Within r2SCAN molecular dynamics, the recoil ejection of WCl from the surface of Cl-modified W(110) (1.2 Cl nm⁻² added to the bare surface) (recoil of 11.95 eV along the outward normal given to the entire WCl group with the ligands it shares with neighbours, 10 W–W and 2 Cl–W surface bonds, W 1.91 Å beneath the top atom, cell area 0.85 nm², 0 K, one trajectory) is found to have a highest force resisting detachment of WCl from the surface of 4.31 eV/Å, a vertical displacement of WCl at maximum force of 1.64 Å, a polar emission angle of WCl on clearing the surface of 18 deg, a translational kinetic energy of WCl parallel to the surface at the moment of escape of 0.02 eV, a kinetic energy of WCl in its center-of-mass frame as it clears the surface of 0.55 eV and a lattice kinetic energy as the departing WCl clears the slab of 0.67 eV.